Simulation summary

Crystal, Case, Method, Remark, Result
gaseous As(OH)3⁻, "doublet, in loosely held pieces, anion of: trihydroxyarsine", ωB97X-D3(BJ), -, Hirshfeld charge on the As atom -0.06 e; Hirshfeld spin population on the As atom 0.73
gaseous AsH2(NEtMe)⁺, "doublet, cation of: (ethylmethylamino)arsine", ωB97X-D3(BJ), the ion is at best metastable, Hirshfeld charge on the As atom 0.38 e; Hirshfeld charge on each lone H on the central As 0.04 e; Hirshfeld charge on the ethylmethylamido ligand 0.55 e; Hirshfeld spin population on the As atom 0.13; Hirshfeld spin population on each lone H on the central As 0.03; Hirshfeld spin population on the ethylmethylamido ligand 0.82
gaseous As(NH2)3, name: triaminoarsine, ωB97X-D3(BJ), -, Hirshfeld charge on the As atom 0.30 e; least positive Hirshfeld charge on one amido ligand -0.11 e; most positive Hirshfeld charge on one amido ligand -0.09 e
gaseous AsS⁻, "triplet, anion of: arsenic monosulfide", ωB97X-D3(BJ), -, Hirshfeld charge on the As atom -0.44 e; Hirshfeld charge on the S atom -0.56 e; Hirshfeld spin population on the As atom 1.46; Hirshfeld spin population on the S atom 0.54
gaseous As(OH)3⁺, "doublet, cation of: trihydroxyarsine", ωB97X-D3(BJ), -, Hirshfeld charge on the As atom 0.79 e; Hirshfeld charge on each hydroxo ligand 0.07 e; Hirshfeld spin population on the As atom 0.48; Hirshfeld spin population on each hydroxo ligand 0.17
gaseous AsH2(OSiMe3), name: (trimethylsiloxy)arsine, ωB97X-D3(BJ), -, Hirshfeld charge on the As atom 0.24 e; Hirshfeld charge on each lone H on the central As -0.03 e; Hirshfeld charge on the trimethylsiloxo ligand -0.19 e
gaseous As(NH2)2, name: diamidoarsenic, ωB97X-D3(BJ), -, Hirshfeld charge on the As atom 0.16 e; Hirshfeld charge on each amido ligand -0.08 e; Hirshfeld spin population on the As atom 0.77; Hirshfeld spin population on each amido ligand 0.11
gaseous As(SH)⁻, "doublet, anion of: (sulfanyl)arsenic", ωB97X-D3(BJ), -, Hirshfeld charge on the As atom -0.67 e; Hirshfeld charge on the sulfanyl ligand -0.33 e; Hirshfeld spin population on the As atom 0.88; Hirshfeld spin population on the sulfanyl ligand 0.13
gaseous As(SH)2, name: bis(sulfanyl)arsenic, ωB97X-D3(BJ), -, Hirshfeld charge on the As atom 0.10 e; Hirshfeld charge on each sulfanyl ligand -0.05 e; Hirshfeld spin population on the As atom 0.74; Hirshfeld spin population on each sulfanyl ligand 0.13
gaseous AsEt3⁺, "doublet, cation of: triethylarsine", ωB97X-D3(BJ), -, Hirshfeld charge on the As atom 0.50 e; Hirshfeld charge on each ethyl ligand 0.17 e; Hirshfeld spin population on the As atom 0.71; Hirshfeld spin population on each ethyl ligand 0.1
gaseous As(SH)3, name: tris(sulfanyl)arsine, ωB97X-D3(BJ), -, Hirshfeld charge on the As atom 0.19 e; Hirshfeld charge on each sulfanyl ligand -0.07 e
gaseous AsPhCl2⁺, "doublet, cation of: dichloro(phenyl)arsine", ωB97X-D3(BJ), -, Hirshfeld charge on the As atom 0.52 e; Hirshfeld charge on the phenyl ligand 0.35 e; Hirshfeld charge on each Cl atom 0.07 e; Hirshfeld spin population on the As atom 0.47; Hirshfeld spin population on the phenyl ligand 0.26; Hirshfeld spin population on each Cl atom 0.13